DFT results

Task: estimate the r2SCAN+rVV10 result for a (11-20)-oriented surface of Pt2AgB (R3m, #160) (slab thickness = 9.1 Å).
Answer: N(E) within ~0.2 eV of E_F 0.314 states/eV per atom

Q: What does DFT-PBEsol give for a (101) film of W2Cr (about 12 Å thick ({310} on the underlying cubic axes), with Si for the outermost W)?
A: The N(E) within ~0.2 eV of E_F is 0.622 states/eV per atom.

Q: What does hybrid DFT (HSE06) give for a (101)-oriented surface of Sc4HfCu5 (P4/mmm, #123) (slab thickness = 9.4 Å)?
A: The N(E) within ~0.2 eV of E_F is 0.558 states/eV per atom.

Task: estimate the r2SCAN+rVV10 result for a (110)-oriented surface of MnRu5Ga4 (P4/mmm, #123) (slab thickness = 8.4 Å) (remark: doubtful).
Answer: N(E) within ~0.2 eV of E_F 0.801 states/eV per atom, spin polarization P close to the Fermi level -7.12 % and max. atomic spin moment m_s 3.855 μB

Q: What does DFT (r2SCAN) give for the (101) surface of IrO2 (P42/mnm) (7.7 Å film)?
A: The N(E) within ~0.2 eV of E_F is 0.508 states/eV per atom.

Q: What does hybrid DFT (HSE06) give for a (100)-oriented surface of MgNiIn (Pnma, #62) (slab thickness = 4.3 Å) (remark: doubtful)?
A: The N(E) within ~0.2 eV of E_F is 0.689 states/eV per atom.

Q: What does DFT-PBEsol give for the (10-10) surface of Bi2AsTe (R-3m) (7.8 Å film) (remark: doubtful)?
A: The N(E) within ~0.2 eV of E_F is 0.470 states/eV per atom.

Task: estimate the mBEEF result for a thin (110)-oriented layer of TaNbSi (film thickness ca. 9 Å, Miller indices {112} in the underlying tetragonal lattice, W substitution at the outermost Ta positions).
Answer: N(E) within ~0.2 eV of E_F 0.707 states/eV per atom

Q: What does DFT (r2SCAN) give for a (11-20)-oriented surface of PdNi3 (R-3m, #166) (slab thickness = 7.7 Å)?
A: The N(E) within ~0.2 eV of E_F is 0.988 states/eV per atom, the spin polarization P close to the Fermi level is -73.74 % and the max. atomic spin moment m_s is 0.952 μB.

Task: estimate the DFT-PBEsol result for a (001)-oriented surface of Pt8In (I4/mmm, #139) (slab thickness = 7.9 Å).
Answer: N(E) within ~0.2 eV of E_F 1.085 states/eV per atom

Q: What does WC give for a (010)-oriented surface of Y2Rh2Zn (C2/c, #15) (slab thickness = 10.6 Å)?
A: The N(E) within ~0.2 eV of E_F is 0.589 states/eV per atom.

Q: What does WC give for the (001) surface of SbVO4 (P21/c) (10.3 Å film) (remark: not the ground state)?
A: The N(E) within ~0.2 eV of E_F is 0.311 states/eV per atom, the spin polarization P close to the Fermi level is 93.44 % and the max. atomic spin moment m_s is 1.362 μB.